Calculated properties

r²SCAN gives Au11CaGe (space group C2/m, monoclinic) a unscreened plasma energy of free electrons of 5.03 eV, a least unscreened plasma energy over polarisations of 4.70 eV, a plasmonic quality −ε1/ε2 at 633 nm of 0.83, a sunlight absorbed by an opaque piece of 30 %, a daylight through a 10 nm film of 34 % and a width of hyperbolic range of 0.00 eV. r²SCAN+rVV10 gives GaNiSr2 (space group R3m, rhombohedral) a unscreened plasma energy of free electrons of 3.91 eV, a least unscreened plasma energy over polarisations of 2.87 eV, a lowest plasmon of 4.99 eV, a width of clear window above plasmon of 0.00 eV, a plasmonic quality −ε1/ε2 at 633 nm of 0.90 and a sunlight absorbed by an opaque piece of 37 %.